Simulation summary

Calculations on AsMe3 adsorbed on α-cristobalite SiO2(101) with 4.9 single silanols per nm² (coverage 0.61 per nm², intact) with rev-vdW-DF2//r2SCAN+rVV10 (remark: the same calculation in r2SCAN+rVV10 missed its lab check) yield an adsorbate binding energy E_b (more negative = stronger binding) of -0.52 eV.
Calculations on WCl₅ adsorbed on the clean Cu(111) surface (molecular adsorbate, areal density 1.14 nm⁻²) with r2SCAN+rVV10 (remark: this method missed its lab check) yield an adsorbate binding energy E_b (more negative = stronger binding) of -2.82 eV.
With HSE06-D3//r2SCAN+rVV10, we obtain for HF on wurtzite-type ZnO(10-10) bearing 3.0 singly coordinated OH, 3.0 bridging OH and 3.0 molecular H₂O per nm² (molecular adsorbate, areal density 0.75 nm⁻²) (remark: not checked against measurements; at best metastable, as a reacted form is lower in r2SCAN+rVV10) an adsorbate binding energy E_b (more negative = stronger binding) of -0.80 eV.
With HSE06-D3//r2SCAN+rVV10, we obtain for HfF4 adsorbed on Si(100)-(2×1), with one Cl on each dimer atom (coverage 0.85 per nm², intact) (remark: not checked against measurements; at best metastable, as a reacted form is lower in r2SCAN+rVV10) an adsorbate binding energy E_b (more negative = stronger binding) of -0.51 eV.
With rev-vdW-DF2//r2SCAN+rVV10, we obtain for ZrCl₄(ads) on bare monoclinic-phase HfO₂(-111) (molecular adsorbate, areal density 0.76 nm⁻²) (remark: not checked against measurements; partly dissociated, with a bond stretched by over 18%) an adsorbate binding energy E_b (more negative = stronger binding) of -2.93 eV.
Calculations on HCHO/β-Si₃N₄(0001) with 6.0 NH₂ and 6.0 NH per nm² (molecular adsorbate, areal density 0.67 nm⁻²) with RPBE-D3//r2SCAN+rVV10 (remark: not checked against measurements; at best metastable, as a reacted form is lower in r2SCAN+rVV10) yield an adsorbate binding energy E_b (more negative = stronger binding) of -0.39 eV.
With optB88-vdW//rev-vdW-DF2, we obtain for the aluminum acetylacetonate species Al(acac)(CH₃)₂ on Co(0001) (acac: acetylacetonate) (remark: the same calculation in rev-vdW-DF2 missed its lab check) an adsorption energy ΔE_ads (exothermic negative) of -1.28 eV and a formation energy w.r.t. Al(s) + CH₄(g) + H₂O(g) + H₂(g) of 3.03 eV.
With ωB97M-V//r2SCAN+rVV10, we obtain for BCl₃ adsorbed on the chlorine-terminated Si₀.₅Ge₀.₅(100) surface with a (2×1) dimer reconstruction and a single Cl on each dimer atom (molecular adsorbate, areal density 0.82 nm⁻²) (remark: not checked against measurements; one random arrangement of the alloy) an adsorbate binding energy E_b (more negative = stronger binding) of -0.29 eV.
Calculations on H2O adsorbed on Ru(10-15) with optB88-vdW//rev-vdW-DF2 (remark: the same calculation in rev-vdW-DF2 missed its lab check) yield an adsorption energy ΔE_ads (exothermic negative) of -0.83 eV.
With RPA@PBEsol//r2SCAN+rVV10, we obtain for HNMe2 adsorbed on fluorinated α-Al2O3(0001), with 15.3 bridging F per nm² (molecular adsorbate, areal density 0.73 nm⁻²) (remark: not checked against measurements) an adsorbate binding energy E_b (more negative = stronger binding) of -0.16 eV.
With rev-vdW-DF2//r2SCAN+rVV10, we obtain for atomic O adsorbed on GaN(0001), with NH2 on three in four of the top Ga atoms and NH3 on the rest (coverage 0.95 per nm²) (remark: not checked against measurements; the slab has an unscreened polarization field) an adsorbate binding energy E_b (more negative = stronger binding) of -3.20 eV and an adsorption energy relative to ½ O₂ of -0.12 eV.
Calculations on Mo(NtBu)2(NMe2)2 adsorbed on TiN(111), with a full layer of NH in the places of the next N (molecular adsorbate, areal density 0.68 nm⁻²) with r2SCAN+rVV10 (remark: not checked against measurements; an idealized termination) yield an adsorbate binding energy E_b (more negative = stronger binding) of -0.97 eV.